Relaxed structures from a DFT study of O on Sb's site at the intrinsic stacking fault on (111) in AlSb (F-43m)

They can include metastable forms, forms that only their symmetry keeps from distorting, and reference structures, such as a clean host or a free molecule. Many lattices were held, and may come from another functional. Learned potentials proposed many of the starting structures, and made any amorphous part.

A periodic cell with the fault and a point defect at one site (96 Al, 1 O and 95 Sb atoms, charge +1), relaxed in r2SCAN:
192
Lattice="13.1117 -7.5701 0 0 15.1401 0 0 0 28.5801" pbc="T T T"
Al 0.009 0.018 -0.001
Al 4.362 0.019 -0.001
Al 2.186 11.406 0.034
Sb 8.735 0.032 2.646
Sb 8.748 7.602 2.646
Sb 6.556 -3.757 2.655
Sb 10.944 -3.758 2.677
Sb 0.011 0.034 2.686
Sb 4.36 0.034 2.686
Sb 2.185 3.817 2.667
Sb 6.54 3.812 2.677
Sb 10.927 3.813 2.654
Sb 0.005 7.61 2.659
Sb 4.366 7.61 2.659
Sb 2.186 11.457 2.733
Al 8.745 -5.015 3.536
Al 6.554 -1.233 3.537
Al 10.923 -1.221 3.527
Al 8.738 2.555 3.536
Al 6.56 6.349 3.527
Al 10.929 6.337 3.537
Al 0.007 10.136 3.548
Al 4.364 10.135 3.548
Al 0.019 2.549 3.584
Al 4.353 2.55 3.583
Al 2.186 6.342 3.55
Al 2.186 -1.151 3.702
Sb 8.745 -5.008 6.217
Sb 6.553 -1.24 6.218
Sb 10.907 -1.195 6.2
Sb 8.739 2.562 6.217
Sb 2.185 6.33 6.228
Sb 10.929 6.33 6.218
Sb 6.576 6.375 6.2
Sb 0.011 10.148 6.227
Sb 4.36 10.147 6.228
Sb 0.028 2.566 6.272
Sb 4.345 2.567 6.27
Sb 2.186 -1.005 6.441
Al 10.938 -6.28 7.062
Al 4.338 -2.457 7.086
Al 8.747 -2.487 7.099
Al 13.067 -2.469 7.087
Al 6.546 1.29 7.062
Al 10.929 1.315 7.105
Al 4.415 5.102 7.087
Al 8.736 5.083 7.099
Al 2.186 8.856 7.098
Al 6.555 8.885 7.105
Al 0.033 12.685 7.086
Al 2.188 1.588 7.567
O 2.193 2.034 9.255
Sb 10.874 -6.27 9.75
Sb 6.606 1.301 9.749
Sb 8.734 -2.537 9.779
Sb 10.952 1.227 9.783
Sb 0.018 5.006 9.751
Sb 4.355 5.009 9.751
Sb 8.749 5.032 9.779
Sb 2.185 8.823 9.777
Sb 6.53 8.799 9.783
Sb 0.009 12.548 9.771
Sb 4.361 12.55 9.771
Al 2.188 3.473 10.238
Al 10.935 -3.759 10.696
Al 8.769 -0.025 10.698
Al 10.903 3.738 10.71
Al 6.548 3.812 10.696
Al 0.031 7.521 10.688
Al 4.34 7.523 10.688
Al 8.712 7.545 10.698
Al 2.185 11.314 10.749
Al 6.579 11.309 10.71
Al 4.802 -0.244 10.855
Al 12.67 7.319 10.861
Sb 2.185 3.667 13.078
Sb 10.922 -3.808 13.372
Sb 4.381 -0.043 13.44
Sb 8.744 -0.035 13.379
Sb 10.918 3.735 13.39
Sb 6.56 3.762 13.372
Sb 0.009 7.515 13.368
Sb 4.36 7.515 13.368
Sb 8.737 7.535 13.379
Sb 13.098 7.526 13.442
Sb 2.185 11.313 13.414
Sb 6.563 11.305 13.39
Al 0.062 4.958 14.188
Al 4.308 4.958 14.188
Al 8.74 -2.554 14.294
Al 10.938 1.205 14.288
Al 2.184 1.286 14.253
Al 6.586 1.253 14.297
Al 8.741 5.016 14.294
Al 13.1 4.976 14.313
Al 2.185 8.775 14.286
Al 6.543 8.776 14.289
Al 10.894 8.824 14.298
Al 4.381 12.548 14.312
Sb 2.185 1.235 16.94
Sb 0.025 5.005 16.896
Sb 4.346 5.004 16.895
Sb 8.744 -2.55 16.973
Sb 6.563 1.239 16.974
Sb 10.932 1.228 16.969
Sb 8.739 5.02 16.973
Sb 13.107 5.016 16.988
Sb 2.186 8.805 16.966
Sb 6.55 8.798 16.969
Sb 10.92 8.809 16.975
Sb 4.376 12.587 16.987
Al 10.948 -3.798 17.845
Al 6.535 3.772 17.844
Al 0.008 7.522 17.843
Al 4.363 7.522 17.843
Al 4.373 -0.022 17.859
Al 8.747 -0.026 17.871
Al 2.186 3.759 17.855
Al 10.919 3.751 17.874
Al 8.736 7.544 17.872
Al 13.11 7.548 17.86
Al 2.186 11.325 17.874
Al 6.564 11.322 17.873
Sb 10.935 -3.792 20.522
Sb 4.368 -0.009 20.533
Sb 8.74 -0.012 20.542
Sb 2.186 3.774 20.53
Sb 6.547 3.778 20.521
Sb 10.924 3.77 20.544
Sb 0.002 7.548 20.521
Sb 4.369 7.548 20.521
Sb 8.742 7.558 20.542
Sb 2.186 11.341 20.543
Sb 6.558 11.34 20.544
Sb 0.003 15.131 20.534
Al 6.553 -1.273 21.432
Al 10.93 -1.272 21.428
Al 0.002 2.516 21.428
Al 4.369 2.516 21.428
Al 8.731 2.516 21.426
Al 2.185 6.299 21.433
Al 6.553 6.298 21.428
Al 10.93 6.298 21.432
Al 0 10.074 21.426
Al 4.371 10.073 21.425
Al 8.752 10.086 21.426
Al 2.186 13.868 21.43
Sb 8.749 -5.044 24.103
Sb 2.186 -1.258 24.106
Sb 6.554 -1.259 24.11
Sb 10.928 -1.259 24.104
Sb 0.003 2.529 24.104
Sb 4.368 2.529 24.104
Sb 8.734 2.526 24.103
Sb 2.186 6.32 24.112
Sb 6.554 6.311 24.103
Sb 10.928 6.311 24.11
Sb 0 10.095 24.103
Sb 4.371 10.095 24.103
Al 10.934 -6.303 25.001
Al 4.368 -2.52 25
Al 8.744 -2.52 24.997
Al 2.186 1.267 24.998
Al 6.549 1.267 25.001
Al 10.924 1.267 24.99
Al 8.739 5.05 24.997
Al 0.002 5.054 24.999
Al 4.369 5.053 24.999
Al 2.186 8.847 25.013
Al 6.559 8.837 24.99
Al 0.003 12.62 25
Sb 10.937 -6.29 27.68
Sb 4.369 -2.502 27.681
Sb 8.748 -2.509 27.676
Sb 2.185 1.281 27.677
Sb 6.545 1.28 27.68
Sb 10.925 1.28 27.667
Sb 0.003 5.069 27.677
Sb 4.368 5.069 27.677
Sb 8.735 5.061 27.675
Sb 6.557 8.85 27.667
Sb 2.185 8.878 27.697
Sb 0.002 12.638 27.681
Al 6.558 -3.766 28.558
Al 10.936 -3.767 28.574
Al 8.737 0.02 28.55
Al 2.185 3.805 28.567
Al 6.548 3.803 28.574
Al 10.925 3.804 28.557
Al 0.003 7.597 28.562
Al 4.369 7.596 28.561
Al 8.746 7.59 28.55

A periodic cell with the fault and a point defect at one site (96 Al, 1 O and 95 Sb atoms, charge +1), relaxed in r2SCAN:
192
Lattice="13.1117 -7.5701 0 0 15.1401 0 0 0 28.5801" pbc="T T T"
Sb 4.372 -0.001 2.641
Sb 8.744 0.004 2.649
Sb 6.554 11.35 2.649
Sb 10.911 -3.776 2.658
Sb 13.108 0.013 2.667
Sb 2.18 3.795 2.654
Sb 6.562 3.792 2.654
Sb 10.923 3.788 2.658
Sb 4.366 7.572 2.658
Sb 8.728 7.567 2.667
Sb 13.101 7.57 2.654
Sb 2.182 11.347 2.653
Al 13.102 -5.04 3.516
Al 6.561 -1.264 3.517
Al 4.372 2.526 3.506
Al 8.741 2.522 3.548
Al 10.915 6.307 3.55
Al 4.371 10.095 3.548
Al 2.184 13.877 3.506
Al 10.926 -1.253 3.553
Al 13.105 2.537 3.565
Al 2.181 6.319 3.55
Al 6.541 6.308 3.565
Al 8.734 10.09 3.553
Sb 13.042 -5.006 6.222
Sb 6.579 -1.275 6.195
Sb 10.924 -1.249 6.233
Sb 8.745 2.53 6.23
Sb 13.109 2.549 6.248
Sb 4.421 2.557 6.214
Sb 2.183 6.319 6.228
Sb 6.533 6.298 6.248
Sb 10.916 6.305 6.228
Sb 4.366 10.086 6.229
Sb 8.729 10.089 6.233
Sb 2.182 13.819 6.214
Al 2.172 1.269 6.609
Al 4.413 -2.526 7.091
Al 8.752 -2.53 7.124
Al 6.58 1.227 7.09
Al 10.932 1.273 7.137
Al 0 5.088 7.146
Al 8.728 5.053 7.132
Al 2.174 8.84 7.132
Al 6.549 8.822 7.137
Al 10.891 8.812 7.145
Al 4.342 5.064 7.182
Al 13.083 5.063 7.181
Sb 10.956 -6.281 9.806
Sb 13.102 -2.563 9.806
Sb 8.699 -2.499 9.794
Sb 6.599 1.307 9.77
Sb 10.982 1.332 9.81
Sb 4.174 4.824 9.839
Sb 8.737 5.045 9.802
Sb 6.523 8.748 9.81
Sb 2.184 8.836 9.802
Sb 4.352 12.557 9.771
Sb 0.094 12.898 9.838
O 1.492 1.66 10.342
Al 10.877 -3.757 10.673
Al 8.795 0.03 10.705
Al 0.264 0.472 10.693
Al 1.908 3.319 10.692
Al 6.512 3.825 10.709
Al 11.011 3.912 10.69
Al 4.303 7.433 10.69
Al 0.019 7.544 10.701
Al 8.772 7.566 10.701
Al 6.557 11.293 10.706
Al 2.129 11.374 10.708
Al 4.801 -0.248 10.89
Sb 0.021 0.027 13.349
Sb 2.173 3.753 13.348
Sb 10.919 -3.781 13.363
Sb 8.754 0.003 13.385
Sb 6.56 3.791 13.387
Sb 10.942 3.798 13.372
Sb 4.368 7.55 13.372
Sb 0.007 7.554 13.381
Sb 8.759 7.571 13.382
Sb 2.182 11.349 13.386
Sb 6.56 11.342 13.386
Sb 4.365 0.003 13.463
Al 10.944 -6.299 14.277
Al 8.746 -2.526 14.285
Al 2.14 1.288 14.342
Al 6.587 1.278 14.302
Al 10.946 1.269 14.275
Al 0 5.026 14.277
Al 4.353 5.028 14.267
Al 8.754 5.051 14.282
Al 2.188 8.818 14.281
Al 6.559 8.811 14.276
Al 0.007 12.641 14.268
Al 4.372 12.582 14.302
Sb 10.933 -6.308 16.963
Sb 8.744 -2.524 16.968
Sb 2.201 1.253 17.009
Sb 6.567 1.262 16.981
Sb 10.936 1.265 16.961
Sb 0.003 5.041 16.963
Sb 4.364 5.039 16.955
Sb 8.745 5.045 16.965
Sb 2.19 8.831 16.965
Sb 6.558 8.822 16.961
Sb 0.004 12.627 16.955
Sb 4.377 12.608 16.981
Al 10.931 -3.787 17.861
Al 0 -0.001 17.872
Al 4.389 -0.01 17.879
Al 8.756 -0.001 17.863
Al 2.186 3.787 17.872
Al 6.555 3.791 17.859
Al 10.934 3.789 17.856
Al 0.006 7.566 17.856
Al 4.372 7.563 17.856
Al 8.748 7.569 17.857
Al 6.565 11.344 17.863
Al 2.18 11.354 17.86
Sb 10.927 -3.785 20.535
Sb -0.001 0 20.544
Sb 4.377 -0.004 20.548
Sb 8.747 0 20.536
Sb 2.185 3.786 20.544
Sb 6.556 3.786 20.533
Sb 10.93 3.786 20.531
Sb 0.002 7.569 20.531
Sb 4.372 7.567 20.531
Sb 8.743 7.569 20.532
Sb 2.185 11.355 20.534
Sb 6.559 11.351 20.536
Al 8.744 -5.049 21.426
Al 2.186 -1.263 21.427
Al 6.564 -1.266 21.428
Al 10.931 -1.262 21.425
Al -0.001 2.524 21.43
Al 4.373 2.524 21.427
Al 8.744 2.525 21.42
Al 2.186 6.31 21.428
Al 6.558 6.309 21.423
Al 10.926 6.307 21.428
Al 0.001 10.092 21.423
Al 4.371 10.091 21.42
Sb 8.741 -5.047 24.102
Sb 13.108 -5.044 24.107
Sb 2.185 -1.262 24.103
Sb 6.558 -1.263 24.103
Sb 10.927 -1.261 24.102
Sb 4.37 2.524 24.103
Sb 8.742 2.525 24.098
Sb 2.184 6.31 24.104
Sb 6.556 6.308 24.1
Sb 10.925 6.309 24.104
Sb 0 10.094 24.1
Sb 4.369 10.092 24.098
Al 4.371 -2.525 24.985
Al 8.743 -2.524 24.99
Al 2.184 1.263 24.987
Al 6.558 1.263 24.985
Al 10.927 1.263 24.988
Al -0.001 5.05 24.994
Al 4.37 5.048 24.989
Al 8.74 5.047 24.991
Al 2.184 8.833 24.991
Al 6.555 8.831 24.988
Al 10.924 8.832 24.994
Al -0.001 12.617 24.989
Sb 8.739 -2.522 27.668
Sb 13.108 -2.517 27.674
Sb 2.181 1.264 27.666
Sb 6.557 1.264 27.664
Sb 10.927 1.265 27.666
Sb 4.369 5.049 27.668
Sb 8.74 5.049 27.67
Sb 13.108 5.047 27.668
Sb 2.183 8.832 27.67
Sb 6.553 8.83 27.666
Sb 10.92 8.832 27.674
Sb 4.369 12.615 27.664
Al 4.369 0.001 28.539
Al 8.743 0.003 28.55
Al 13.108 -7.569 28.551
Al 10.924 -3.783 28.555
Al 13.109 0.007 28.565
Al 2.183 3.788 28.55
Al 6.554 3.787 28.551
Al 10.924 3.786 28.557
Al 4.369 7.572 28.557
Al 8.734 7.57 28.564
Al 2.183 11.357 28.551
Al 6.555 11.353 28.551

A periodic cell with the fault and a point defect at one site (96 Al, 1 O and 95 Sb atoms, charge +1), relaxed in r2SCAN:
192
Lattice="13.1117 -7.5701 0 0 15.1401 0 0 0 28.5801" pbc="T T T"
Al 10.952 -3.775 0.016
Al 4.366 -0.025 0.016
Al 8.741 0.001 0.008
Al 2.16 3.795 0.016
Al 10.906 3.803 0.016
Al 8.746 7.544 0.016
Al 4.371 7.571 0.008
Al 2.206 11.373 0.016
Sb 11.043 -3.989 2.686
Sb 6.532 -3.77 2.663
Sb 4.135 0.004 2.685
Sb 8.741 0.001 2.681
Sb 2.07 3.581 2.685
Sb 6.58 3.8 2.663
Sb 11.047 3.99 2.686
Sb 0 7.544 2.663
Sb 4.371 7.571 2.681
Sb 8.977 7.573 2.685
Sb 2.065 11.56 2.686
O 0.001 0.001 3.358
Al 8.738 -5.043 3.538
Al 10.954 -1.372 3.541
Al 6.447 -1.228 3.541
Al 4.375 2.527 3.539
Al 8.824 2.604 3.541
Al 2.159 6.199 3.541
Al 6.666 6.342 3.541
Al 0 10.09 3.538
Al 4.288 10.174 3.541
Al 1.668 -0.961 3.593
Al 0.001 1.926 3.592
Al 11.445 6.609 3.592
Sb 8.747 -5.049 6.217
Sb 10.923 -1.28 6.21
Sb 2.126 -1.226 6.223
Sb 6.542 -1.249 6.21
Sb 0 2.456 6.222
Sb 4.365 2.521 6.217
Sb 8.759 2.53 6.21
Sb 2.189 6.291 6.21
Sb 6.571 6.322 6.21
Sb 10.986 6.344 6.222
Sb 0 10.1 6.217
Sb 4.353 10.1 6.21
Al 4.347 -2.509 7.069
Al 8.729 -2.527 7.103
Al 6.558 1.275 7.103
Al 10.937 1.254 7.103
Al 0 5.02 7.069
Al 4.383 5.043 7.103
Al 8.765 5.061 7.069
Al 2.176 8.824 7.103
Al 6.554 8.845 7.103
Al 10.92 -6.304 7.17
Al 2.192 1.266 7.171
Al 0 12.61 7.171
Sb 10.921 -6.305 9.827
Sb 4.351 -2.512 9.755
Sb 8.733 -2.521 9.776
Sb 2.191 1.265 9.828
Sb 6.562 1.267 9.777
Sb 10.928 1.254 9.777
Sb 0 5.024 9.755
Sb 4.379 5.049 9.776
Sb 8.761 5.059 9.754
Sb 2.184 8.824 9.777
Sb 6.55 8.838 9.776
Sb 0 12.611 9.828
Al 6.541 -3.776 10.664
Al 10.921 -3.775 10.688
Al 0 0 10.708
Al 4.382 0 10.688
Al 8.741 0 10.677
Al 2.191 3.795 10.688
Al 6.571 3.794 10.664
Al 10.921 3.775 10.688
Al 0 7.553 10.664
Al 4.371 7.57 10.677
Al 8.73 7.57 10.688
Al 2.191 11.346 10.688
Sb 6.55 -3.782 13.355
Sb 10.925 -3.779 13.373
Sb 0 0 13.389
Sb 4.375 -0.002 13.373
Sb 8.741 0 13.364
Sb 2.186 3.791 13.373
Sb 6.561 3.788 13.355
Sb 10.922 3.781 13.373
Sb 0 7.564 13.355
Sb 4.37 7.57 13.364
Sb 8.736 7.568 13.373
Sb 2.189 11.351 13.373
Al 10.92 -6.305 14.27
Al 4.372 -2.524 14.272
Al 8.734 -2.522 14.264
Al 2.19 1.265 14.27
Al 6.56 1.266 14.264
Al 10.928 1.256 14.264
Al -0.001 5.049 14.272
Al 4.376 5.048 14.264
Al 8.739 5.046 14.272
Al 2.183 8.826 14.264
Al 6.551 8.836 14.264
Al -0.001 12.61 14.27
Sb 10.922 -6.305 16.958
Sb 4.369 -2.522 16.959
Sb 8.736 -2.522 16.953
Sb 2.189 1.265 16.958
Sb 6.559 1.266 16.953
Sb 10.928 1.257 16.953
Sb 0 5.046 16.959
Sb 4.376 5.048 16.953
Sb 8.742 5.048 16.959
Sb 2.184 8.827 16.953
Sb 6.552 8.836 16.953
Sb 0 12.613 16.958
Al 10.922 -3.781 17.847
Al 0 0.001 17.839
Al 4.376 0.003 17.847
Al 8.741 0.001 17.848
Al 2.19 3.79 17.847
Al 6.558 3.787 17.85
Al 10.926 3.78 17.847
Al 4.371 7.571 17.848
Al 8.736 7.573 17.847
Al 2.186 11.35 17.847
Al 6.554 -3.783 17.85
Al 0 7.568 17.85
Sb 6.551 -3.781 20.529
Sb 10.921 -3.778 20.526
Sb 0 0.001 20.517
Sb 4.378 0.002 20.526
Sb 8.741 0.001 20.528
Sb 2.19 3.792 20.526
Sb 6.56 3.789 20.529
Sb 10.923 3.778 20.526
Sb 0 7.565 20.529
Sb 4.37 7.571 20.528
Sb 8.733 7.572 20.526
Sb 2.188 11.349 20.526
Al 8.737 -5.043 21.408
Al 2.189 -1.263 21.393
Al 6.56 -1.261 21.425
Al 10.924 -1.257 21.425
Al 0 2.529 21.392
Al 4.375 2.527 21.408
Al 8.739 2.52 21.425
Al 2.187 6.314 21.425
Al 6.551 6.309 21.425
Al 10.923 6.307 21.392
Al 0 10.089 21.408
Al 4.373 10.09 21.425
Sb 8.724 -5.036 24.091
Sb 2.197 -1.267 24.073
Sb 6.564 -1.264 24.109
Sb 10.924 -1.252 24.109
Sb 0 2.537 24.073
Sb 4.388 2.534 24.091
Sb 8.734 2.518 24.109
Sb 2.187 6.318 24.109
Sb 6.547 6.307 24.109
Sb 10.915 6.303 24.073
Sb 0 10.074 24.091
Sb 4.377 10.088 24.109
Al 10.92 -6.304 24.916
Al 2.192 1.267 24.916
Al 0 12.61 24.917
Al 4.378 -2.527 24.986
Al 8.751 -2.521 25.012
Al 6.552 1.254 25.012
Al 10.921 1.271 25.012
Al 4.361 5.049 25.012
Al 8.734 5.043 24.985
Al 0 5.057 24.986
Al 2.191 8.841 25.012
Al 6.56 8.824 25.012
Sb 10.867 -6.273 27.619
Sb 2.245 1.297 27.619
Sb 0 12.549 27.619
Sb 4.378 -2.527 27.665
Sb 8.755 -2.528 27.698
Sb 6.545 1.253 27.697
Sb 10.924 1.277 27.698
Sb 4.357 5.043 27.697
Sb 8.734 5.043 27.664
Sb 0 5.056 27.665
Sb 2.188 8.847 27.698
Sb 6.567 8.824 27.697
Al 0 0.001 27.94
Al 6.561 -3.787 28.574
Al 6.551 3.783 28.573
Al 0 7.577 28.574

A periodic cell with the fault and a point defect at one site (96 Al, 1 O and 95 Sb atoms, charge +1), relaxed in r2SCAN:
192
Lattice="13.1117 -7.5701 0 0 15.1401 0 0 0 28.5801" pbc="T T T"
Al 0.222 0.129 0.539
O 0.576 0.334 2.429
Sb 4.325 0.033 2.624
Sb 2.191 3.732 2.623
Sb 10.899 3.69 2.645
Sb 8.645 7.596 2.645
Sb 11.059 -3.983 2.654
Sb 8.735 -0.095 2.659
Sb 13.089 -0.003 2.651
Sb 6.566 3.792 2.654
Sb 4.285 7.614 2.659
Sb 6.541 11.339 2.651
Sb 2.079 11.571 2.654
Al 1.863 -0.848 3.255
Al 0.196 2.042 3.255
Al 10.962 -1.384 3.542
Al 6.491 -1.288 3.55
Al 4.39 2.536 3.539
Al 2.13 6.268 3.55
Al 4.281 10.187 3.542
Al 8.755 -5.028 3.565
Al 8.695 2.436 3.571
Al 6.457 6.314 3.571
Al 0.022 10.097 3.565
Al 10.383 5.995 3.766
Sb 13.106 -5.196 6.007
Sb 2.052 13.95 6.007
Sb 6.502 -1.275 6.216
Sb 10.896 -1.309 6.207
Sb 4.337 2.505 6.216
Sb 8.707 2.481 6.238
Sb 13.083 2.498 6.228
Sb 2.146 6.27 6.216
Sb 6.501 6.302 6.238
Sb 4.313 10.093 6.207
Sb 8.704 10.084 6.228
Sb 10.875 6.28 6.31
Al 13.078 -2.637 7.004
Al 4.254 12.647 7.004
Al 10.908 -6.293 7.09
Al 8.694 -2.534 7.117
Al 2.145 1.24 7.109
Al 6.508 1.24 7.129
Al 10.904 1.22 7.114
Al 4.327 5.018 7.129
Al 2.152 8.798 7.117
Al 6.507 8.835 7.114
Al 0.002 12.595 7.09
Al 8.652 4.997 7.151
Sb 13.083 -2.586 9.709
Sb 4.301 12.625 9.709
Sb 8.708 -2.534 9.787
Sb 2.159 1.248 9.78
Sb 6.526 1.245 9.799
Sb 10.905 1.235 9.784
Sb 4.34 5.031 9.799
Sb 8.707 5.028 9.814
Sb 13.094 5.041 9.767
Sb 2.158 8.81 9.787
Sb 6.521 8.828 9.784
Sb 10.912 8.82 9.767
Al 10.9 -3.799 10.678
Al 13.089 -0.054 10.65
Al 4.337 -0.019 10.685
Al 8.715 -0.013 10.694
Al 2.151 3.768 10.685
Al 6.518 3.764 10.708
Al 10.913 3.766 10.676
Al 4.345 7.555 10.694
Al 8.717 7.57 10.676
Al 13.091 7.56 10.686
Al 2.159 11.341 10.678
Al 6.497 11.365 10.65
Sb 13.097 -0.024 13.348
Sb 6.527 11.356 13.348
Sb 10.912 -3.791 13.367
Sb 4.351 -0.014 13.374
Sb 8.726 -0.006 13.379
Sb 2.163 3.776 13.374
Sb 6.539 3.776 13.39
Sb 10.915 3.777 13.366
Sb 4.357 7.561 13.379
Sb 8.728 7.566 13.366
Sb 13.096 7.562 13.373
Sb 2.172 11.347 13.368
Al 8.72 -2.534 14.266
Al 13.094 -2.532 14.289
Al 6.537 1.249 14.283
Al 2.17 1.254 14.279
Al 10.921 1.251 14.268
Al 4.35 5.038 14.283
Al 8.731 5.042 14.279
Al 13.1 5.038 14.275
Al 2.164 8.821 14.266
Al 6.543 8.834 14.268
Al 10.912 8.827 14.275
Al 4.354 12.608 14.289
Sb 10.927 -6.307 16.965
Sb 8.739 -2.528 16.959
Sb 13.107 -2.516 16.982
Sb 2.184 1.261 16.969
Sb 6.55 1.257 16.972
Sb 10.927 1.264 16.961
Sb 4.363 5.045 16.971
Sb 8.74 5.047 16.972
Sb 2.18 8.833 16.959
Sb 6.558 8.832 16.962
Sb 0.001 12.617 16.965
Sb 4.375 12.61 16.982
Al 6.566 -3.792 17.879
Al 10.923 -3.785 17.868
Al 0 0 17.863
Al 4.367 -0.003 17.873
Al 8.743 -0.003 17.855
Al 2.18 3.784 17.872
Al 6.551 3.783 17.865
Al 10.93 3.788 17.866
Al -0.001 7.583 17.879
Al 4.369 7.573 17.855
Al 8.745 7.573 17.866
Al 2.183 11.353 17.868
Sb 0.011 0.006 20.545
Sb 8.752 0.005 20.534
Sb 6.557 3.786 20.547
Sb 4.38 7.578 20.534
Sb 6.589 -3.793 20.565
Sb 10.938 -3.777 20.551
Sb 4.377 0.001 20.554
Sb 2.189 3.791 20.554
Sb 10.941 3.798 20.55
Sb 0.009 7.603 20.565
Sb 8.759 7.576 20.55
Sb 2.197 11.362 20.551
Al 2.19 -1.257 21.446
Al 6.572 -1.26 21.432
Al 10.94 -1.249 21.434
Al 0.006 2.526 21.446
Al 8.753 2.53 21.422
Al 2.194 6.322 21.432
Al 6.567 6.315 21.422
Al 10.945 6.319 21.45
Al 4.388 10.099 21.434
Al 8.78 -5.054 21.483
Al 4.371 2.524 21.451
Al 0.013 10.131 21.482
Sb 2.203 -1.251 24.135
Sb 6.584 -1.259 24.112
Sb 10.95 -1.241 24.114
Sb 0.017 2.534 24.135
Sb 4.375 2.526 24.141
Sb 8.765 2.535 24.099
Sb 2.202 6.331 24.111
Sb 6.578 6.323 24.099
Sb 10.956 6.326 24.144
Sb 4.4 10.104 24.114
Sb 8.817 -5.064 24.185
Sb 0.023 10.169 24.184
Al 4.397 -2.514 25.004
Al 8.773 -2.517 25.005
Al 2.182 1.26 25.035
Al 6.584 1.271 24.986
Al 10.952 1.285 25.003
Al 0.021 5.065 25.004
Al 4.392 5.067 24.986
Al 8.76 5.058 24.988
Al 6.588 8.842 25.003
Al 2.207 8.857 25.005
Al 11.014 -6.333 25.13
Al 0.022 12.706 25.13
Sb 4.386 -2.508 27.681
Sb 8.774 -2.511 27.681
Sb 2.219 1.282 27.737
Sb 6.612 1.28 27.661
Sb 10.966 1.293 27.682
Sb 0.021 5.053 27.68
Sb 4.414 5.087 27.661
Sb 8.76 5.058 27.666
Sb 2.213 8.855 27.681
Sb 6.603 8.851 27.682
Sb 11.094 -6.359 27.877
Sb 0.04 12.789 27.878
Al 4.432 0.029 28.539
Al 2.241 3.824 28.539
Al 10.956 3.829 28.547
Al 8.794 7.574 28.547
Al 6.578 -3.762 28.556
Al 10.945 -3.788 28.576
Al 8.783 0.013 28.566
Al 6.577 3.797 28.556
Al 0.031 7.578 28.555
Al 4.403 7.6 28.566
Al 2.191 11.374 28.576
